Simulation summary

compound	symmetry	case	theory	remark	result
the gas-phase dissociation Hf(OMe)4(PH3)⁺ (rearranged) → Hf(OMe)4 + PH3⁺	-	-	ωB97M-V//ωB97X-D3(BJ)	not checked against measurements	ΔE$_{diss}$(0 K) 2.29 eV
clean NiAl(110) slab	-	C atom (bonded to 3 F and C; one of 2 alike) of intact adsorbed hexafluoroacetylacetone (enol), at a coverage of 1.08/nm²	PBEsol ΔSCF on r²SCAN+rVV10 geometries	its lab check passed, but had no case like this	Fermi-referenced C 1s XPS binding energy calibrated to a single measured peak 291.39 eV
Cl-doped Σ9 (221)[1$\bar{1}$0] symmetric tilt grain boundary of fcc Ir	-	areal solute density 1/0.89 nm⁻²	r2SCAN meta-GGA	not checked against measurements	solute segregation energy at the as-cleaved fracture surface, no redistribution to more stable sites, relative to a substitutional site in bulk Ir (negative means attraction to the surface) -5.79 eV
SiH$_2$CH$_3$* → CH$_3$* + SiH$_2$* on Ni(111)	-	-	harmonic transition-state theory on rev-vdW-DF2	this method missed its lab check on barriers	base-10 logarithm of the forward reaction rate constant in s⁻¹ at 200 °C 1.7; base-10 logarithm of the forward reaction rate constant in s⁻¹ at 300 °C 3.5; base-10 logarithm of the forward reaction rate constant in s⁻¹ at 400 °C 4.8; log10(k$_{rev}$/s⁻¹) at 300 °C, per site at unit coverages 7.5
substitutional Zn atom in the top layer of Ru(0001)	-	-	rev-vdW-DF2	this method missed its lab check on pure metals	ΔE$_{sub}$ (Zn from Zn(s), Ru to Ru(s)) -0.84 eV; energy change on moving the impurity to this site from an equivalent site 4.2 Å below the surface -1.32 eV
gaseous TiCl2Br2⁻	-	doublet, anion of: dibromodichlorotitanium	ωB97X-D3(BJ)	-	zero point energy (ZPE) 0.111 eV; lowest normal-mode frequency (harmonic) 37 1/cm; highest ν$_{harm}$ 428 1/cm
low-density amorphous InGaZnO$_4$ (5.24 g/cm³)	-	In atom (bonded to 5 O at 2.06 to 2.25 Å), sample 5, generated by quenching, no defect introduced	r²SCAN with semicore states	such values missed their lab check, which had only other elements; a learned potential made the glass	indium-115 quadrupolar coupling C_Q -169 MHz
the gas-phase insertion WF6 + SiCl2 → W(SiCl2F)F5	-	-	PW6B95-D3(BJ)//ωB97X-D3(BJ)	the same calculation in ωB97M-V missed its lab check on transition metals' reaction enthalpies	enthalpy of reaction at 298 K -114.4 kJ/mol
gaseous FeF2(CO)3	-	name: tricarbonyldifluoroiron	PBE0-D3(BJ)//ωB97X-D3(BJ)	not checked against measurements	IP_vert 8.97 eV; electron affinity at the fixed neutral geometry 0.64 eV
SiF$_2$CH$_3$ on Si-terminated Mo$_5$Si$_3$(110)	-	-	r²SCAN+rVV10//rev-vdW-DF2	the same calculation in rev-vdW-DF2 missed its lab check	ΔE$_f$ [CH$_4$(g)/SiH$_4$(g)/HF(g)/H$_2$(g) reference] -3.39 eV
substitutional nitrogen impurity (N_O) in an amorphous oxide of In and Ga in the atomic ratio 1:5	-	O site, d(Ga–O) = 1.85, 1.86 Å and d(In–O) = 2.18 Å in the defect-free cell	HSE06 hybrid DFT	a learned potential made the glass; not checked against measurements, and a related check on crystals missed; the RPA puts such levels lower in energy; one site in one model	charge-state transition level (+/−) under the CBM 0.62 eV
gas-phase reaction Nb(OiPr)5 + NH3 → Nb(NH2)(OiPr)4 + iPrOH	-	-	r²SCAN-D4//PBE0-D3(BJ)	not checked against measurements	reaction enthalpy at 298 K 52.4 kJ/mol
Au-adatom defect on free-standing monolayer SnSe in the puckered phase	-	-	r²SCAN+rVV10	one charge is never the lowest in HSE06 (negative U); such values missed their lab check	charge-state transition level (+/0) referenced to the VBM 0.89 eV; charge-state transition level (+/0) under the CBM 0.50 eV; vacuum-aligned ε(+1/0) -3.76 eV; charge-state transition level (0/−) referenced to the VBM 0.71 eV; charge-state transition level (0/−) under the CBM 0.68 eV; vacuum-aligned ε(0/-1) -3.94 eV
monoclinic arsenic triselenide	#12	W at an interstitial site	G₀W₀@r²SCAN + r²SCAN+rVV10 relaxation energies	a lower state may be missing; spin-orbit coupling matters here, and is left out; less sure for a partly filled d or f shell; not converged with the cell's size; not checked against measurements	charge-state transition level (2+/0) referenced to the VBM 0.58 eV
beta-gallium oxide	-	substitutional N on the O site, O site, CN = 3 (Ga), d$_{avg}$ = 1.91 Å, M = 1 μB (q = +4), 0 μB (q = +3)	DD-r²SCAN	it has rearranged away from the named sites; the same atoms are lower as another defect; one charge is never the lowest (negative U); the spin is unsure; such values missed their lab check	ΔE$_{rel}$ at q = +4, initial geometry q = +3 1.84 eV; S (q = +4, from the q = +3 geometry) 50; accepting-mode phonon energy ħΩ for charge state +4, along the +4/+3 configuration coordinate 33 meV; ΔE$_{rel}$ at q = +3, initial geometry q = +4 1.75 eV; S (q = +3, from the q = +4 geometry) 43; accepting-mode phonon energy ħΩ for charge state +3, along the +4/+3 configuration coordinate 37 meV
the reaction 2 PtCl2(CO)2(g) + 8 SiHCl3(g) → Pt2Si(s) + 7 SiCl4(g) + 4 CO(g) + 4 H2(g)	-	-	CCSD(T) with measured sublimation enthalpies and rev-vdW-DF2's formation energy of the solid	-	heat of reaction at 298 K (ΔH) -4.75 eV
AlN(0001) with a mixed 3:1 NH$_2$:NH$_3$ termination, one group on every top Al atom	-	dichlorobis(cyclopentadienyl)hafnium adsorbed, 1.00 nm² surface unit cell, gas-phase pressure of 10 Pa	transition-state theory on HSE06-D3(BJ)//r²SCAN+rVV10	not checked against measurements; the polar slab has an unscreened field	log10(equilibrium coverage) of the molecularly adsorbed species at 250 °C, as a fraction of sites and with reactions neglected -6.6
tetragonal Zr$_9$Pt$_{11}$	#87	r2SCAN lattice parameters and atomic positions	DFT (PBEsol)	-	ρ₀λ product along a (constant mean free path approximation) 24.4 ×10⁻¹⁶ Ω m²; product of bulk resistivity and electron mean free path for current along c, with constant mean free path 18.6 ×10⁻¹⁶ Ω m²; ρλ product (constant mean free path, from the direction-averaged conductivity) 22.1 ×10⁻¹⁶ Ω m²
inverse perovskite Ba3PbO	Pm-3m	r2SCAN structure	LAK + Boltzmann transport with a constant mean free path	the same calculation in r2SCAN missed its lab check; without dispersion, so weakly bound layers or chains may lie too far apart; its Fermi surface is small, so slight doping could change this greatly; it has a gap, or nearly one, in some functional, so may be no metal; the mean Hall coefficient's sign depends on the scattering that is assumed; may not be converged	initial slope dρ_H/dB of the ordinary Hall resistivity at 295 K (negative if electron-like) -407 ×10⁻¹⁰ m³/C
δ′-Ti2N	I41/amd	r2SCAN structure	LAK + Boltzmann transport with a constant relaxation time	the same calculation in r2SCAN missed its lab check on Hall coefficients for a constant mean free path; the mean Hall coefficient's sign depends on the scattering that is assumed	low-field Hall coefficient R$_0$ for H ∥ a at T = 295 K -1.37 ×10⁻¹⁰ m³/C; low-field ordinary Hall coefficient R$_H$ at 295 K for B ∥ c 0.246 ×10⁻¹⁰ m³/C; orientationally averaged weak-field ordinary Hall coefficient at 295 K -0.831 ×10⁻¹⁰ m³/C
clean Rh(111)	-	F atom (bonded to C) of intact adsorbed CF, at a coverage of 1.01/nm²	RPBE ΔSCF on r²SCAN+rVV10 geometries	not checked against measurements	ΔBE(F 1s) vs. F bonded to H in HF(g) (adsorbate-free surface work function Φ added) -3.55 eV
surface reaction CH$_3$NCH(ad) → CH$_3$N(ad) + CH(ad) on Si-terminated MoSi$_2$(10$\bar{1}$1) (hexagonal phase)	-	-	harmonic transition-state theory on rev-vdW-DF2	this method missed its lab check on barriers; the barrier may be too low, as DFT didn't follow the whole path	base-10 logarithm of the forward reaction rate constant in s⁻¹ at 200 °C 1.9; base-10 logarithm of the forward reaction rate constant in s⁻¹ at 300 °C 3.9; base-10 logarithm of the forward reaction rate constant in s⁻¹ at 400 °C 5.3; log10(k$_{rev}$/s⁻¹) at 300 °C, per site at unit coverages 0.6
substitutional vanadium (V on Se) in free-standing 1L 2H-WSe$_2$	-	-	r²SCAN+rVV10	-	equilibrium charge state at midgap 0.00 e
amorphous multicomponent oxide with In, Ga and Zn cations in a mole ratio of 3:1:1	-	Zn atom (bonded to 4 O at 1.88 to 2.02 Å), sample 3, generated by quenching, no defect introduced	r²SCAN with semicore states	such values missed their lab check; a learned potential made the glass	nuclear quadrupole coupling constant C_Q of ⁶⁷Zn 20.4 MHz
(H$_2$)_i in a-GaZnO (Ga:Zn = 1:1)	-	mean across sites adjacent to voids	HISS	a learned potential made the glass; not checked against measurements	minimum energy barrier for a single hop from H$_2$ to one H on a metal atom plus a hydroxyl, charge 0 0.75 eV; lowest E$_m$ (single H$_2$ hop, q = 0) 0.77 eV
tetragonal tungsten disilicide	#139	(110) stacking fault, translation 1/4[1$\bar{1}$1], biaxial ε$_∥$ = 2% (tensile)	r2SCAN meta-GGA	rough	normal displacement across the fault (positive for expansion) -0.10 Å
hydrogen ingress at the (110) face of tungsten	-	from the most stable adsorbed state of H to its most stable absorbed state at depth ≤ 2.15 Å, at 1.8 atoms/nm², tunneling ignored	BEEF-vdW + harmonic transition-state theory on rescaled rev-vdW-DF2 geometries and vibrations	-	log₁₀ rate constant (s⁻¹) at 200 °C -6.8; log₁₀ rate constant (s⁻¹) at 300 °C -3.4; log₁₀ rate constant (s⁻¹) at 400 °C -0.9
gaseous SiBrI	-	name: bromoiodosilylene	CCSD(T)//ωB97X-D3(BJ)	-	IP_vert 9.23 eV; ionization energy (adiabatic) 8.94 eV
RhAl(110) slab, Al/Rh-terminated, with adsorbed atomic B	-	-	r²SCAN+rVV10//rev-vdW-DF2	the same calculation in rev-vdW-DF2 missed its lab check	formation energy relative to BH$_3$(g) and H$_2$(g) -0.61 eV
stack of two WSSe monolayers with opposing dipoles (S-W-Se/Se-W-S) in the AbA BcB arrangement	-	stacking listed bottom to top, anions in uppercase	optB86b-vdW	not checked against measurements	valence band edge E$_v$ relative to the vacuum above the top surface -5.868 eV; vacuum-aligned CBM (top-side vacuum reference) -4.417 eV
aqueous-phase scission of the Si-O linkage by HF$_2$⁻ in the Si(OSiH$_3$)(CH$_3$)$_2$-OSiH$_3$ cluster representing an organosilicate low-κ dielectric	-	3 additional explicit water molecules, 1 M etchant, associative mechanism	PBE0-D3(BJ)/SMD//B3LYP-D4	this method missed its lab check	ΔG‡ at 25 °C (maximum rise in G from the reactants or any prior minimum) 86.8 kJ/mol; log10 of the pseudo-first-order Eyring rate constant per bond in s⁻¹ at 25 °C and 1 mol/L etchant -2.4
Al substituting for one Pt atom at a depth of 4.0 Å in Si-terminated PtSi(011)	-	lattice parameters b < a < c	rev-vdW-DF2	this method missed its lab check on pure metals	ΔE$_{sub}$ (Al from Al(s), Pt to Pt(s)) 1.78 eV